Calculated properties

* Ni7LiCu4 (space group Pmm2): DFT (r2SCAN) mean Li–neighbor distance (12 nearest neighbors) 2.492 Å
* Zr2PtGa3 (space group P63/mmc), neutral vacant Ga site (Va_Ga), cell size N_atoms = 36: DFT (r2SCAN) electronic density of states near the Fermi level (within about 0.4 eV) 0.769 states/eV per atom
* ordered Zr0.5Ti0.5Se2, free-standing 2D crystal: DFT (LDA) work function φ 5.57 eV
* Pt5Ge (space group C2/m): MS-PBEl electronic density of states near the Fermi level (within about 0.4 eV) 0.796 states/eV per atom
* FeCo3Ni4 (space group R3m), (11-20)-oriented surface, d_slab = 3.7 Å: DFT (PBEsol) electronic density of states near the Fermi level (within about 0.2 eV) 1.485 states/eV per atom, spin polarisation of the electronic states near the Fermi level -68.81 %, largest atomic spin magnetic moment 2.901 μB
* InGaSSe (space group Cm): r2SCAN+D4 electron effective mass 0.27 m0
* Cd3ZnS3Te (space group P3m1): optB88-vdW calculated energy gap between occupied and unoccupied states 0.000 eV
* NaAuO2 (space group Cmcm), Co substitutional on Au (Co_Au), 1 out of 8: hybrid DFT (HSE06) (remark: doubtful: it includes the strain energy of another functional's geometry) energy of substitution -3.11 eV
* Pt5Ni3 (space group P4/mmm), Cu substitutional on Ni (Cu_Ni) (site 2 of 2), 8.33% Cu doping: DFT (r2SCAN) electronic density of states near the Fermi level (within about 0.4 eV) 0.906 states/eV per atom, spin polarisation of the electronic states near the Fermi level -43.78 %, total spin magnetic moment of the cell 16.43 μB, largest atomic spin magnetic moment 1.064 μB
* AuAlS2 (space group P42/m), (101) surface, 16.7 Å film: PBEsol+D3(BJ) (remark: doubtful: it includes the strain energy of another functional's geometry) surface energy per unit area 0.55 J m-2
* 1T-VS2 (space group P-3m1): PBEsol+DMFT largest local d moment surviving at long times in the paramagnet 0.448 μB, highest instantaneous on-site magnetic moment of the d electrons 1.837 μB
* RuInO4 (space group P2/c), (001)-oriented surface, d_slab = 5.2 Å: HSEsol (remark: not the ground state) CBM depth below vacuum 5.10 eV
* Ti6CoCu (space group I4/mmm), (100) surface, 10.5 Å film: DFT (PBEsol) electronic density of states near the Fermi level (within about 0.2 eV) 1.200 states/eV per atom
* B20 PtAl, Sn substitutional on Pt (Sn_Pt), 1 out of 16: DFT (PBEsol) electronic density of states near the Fermi level (within about 0.4 eV) 0.235 states/eV per atom
* CsGaSe2 (space group C2/c), neutral Ga vacancy, 32-atom cell: DFT (r2SCAN) avg. 1NN radial relaxation around the defect (+ outward, − inward) -0.120 Å, largest atomic shift in the host crystal 0.819 Å
* Pt2Ge (space group P31m), Pb substitutional on Pt (Pb_Pt) (11-fold site), 1 out of 18: DFT (PBEsol) energy of substitution 1.39 eV
* Co2Ag3Cu (space group P3m1): EAM (force field) modulus of rigidity (Hill average) 41.22 GPa, Hill Young's modulus EH 111.9 GPa, elastic stiffness coefficient c11 195.9 GPa, elastic stiffness coefficient c12 115.6 GPa, elastic stiffness coefficient c13 87.53 GPa, elastic stiffness coefficient c33 200.6 GPa
* CeAgCd2 (space group Fm-3m), (110)-oriented surface, d_slab = 5.0 Å: DFT (r2SCAN) work function φ 3.59 eV
* Fe2Pt2Ni5, (100)-oriented film, film thickness ~12 Å, plane indexed on the ordered lattice, Co replacing the outermost Ni atoms: hybrid DFT (HSE06) work function φ 4.41 eV
* TaMo (space group P4mm), (110)-oriented surface, d_slab = 9.0 Å: DFT (r2SCAN) surface energy per unit area 2.88 J m-2
* Pd3Ag4 (space group Immm), (100)-oriented surface, d_slab = 7.0 Å: DFT (r2SCAN) surface energy per unit area 1.37 J m-2
* Ta5NbW6 (space group Immm), (001)-oriented surface, d_slab = 13.6 Å: DFT (PBEsol) surface energy per unit area 3.17 J m-2
* Hf3Ta2Ge3 (space group P63/mcm), Pb substituting for Ge, 1 in 12: r2SCAN+SOC electronic density of states near the Fermi level (within about 0.4 eV) 0.481 states/eV per atom
* Y2FeGa6 (space group Fm-3m), (111)-oriented surface, d_slab = 14.8 Å: DFT (PBEsol) work function φ 4.23 eV
* Ru2Ni2Cu (space group I4/mmm): PET-OMat-S (machine-learned potential) lowest optical-branch frequency at the BZ center (negative for an imaginary mode) 121.0 cm^-1
* KBa2BiO5 (space group Immm): DFT (PBEsol) Debye characteristic temperature from elastic data 262.3 K
* Ba2AgSbO6 (space group I4/m), (100)-oriented surface, d_slab = 11.2 Å: MS0 E_vac − E_VBM 5.72 eV
* GdPt2Ge2 (space group P4/nmm): DFT (r2SCAN) electronic density of states near the Fermi level (within about 0.4 eV) 0.483 states/eV per atom, spin polarisation of the electronic states near the Fermi level -5.44 %, largest atomic spin magnetic moment 6.828 μB
* MgIrP (space group Pnma): OFR2 (remark: doubtful: it includes the strain energy of another functional's geometry) enthalpy of formation -0.62 eV/atom
* MgAgCl3 (space group P21/m), (110)-oriented surface, d_slab = 13.1 Å: DFT (PBEsol) average nearest-neighbour interatomic distance 2.433 Å, geometric slab thickness excluding atomic radii 12.52 Å, shortest interatomic distance d_min 2.298 Å
* SrRuCoAs2 (space group I-4m2), neutral Ru antisite on the Co site (Ru_Co), cell size N_atoms = 25: DFT (r2SCAN) avg. 1NN radial relaxation around the defect (+ outward, − inward) 0.052 Å, largest atomic shift in the host crystal 0.081 Å
* CaFeIrP2 (space group I-4m2), (100)-oriented surface, d_slab = 5.8 Å: hybrid DFT (HSE06) calculated Eg 0.00 eV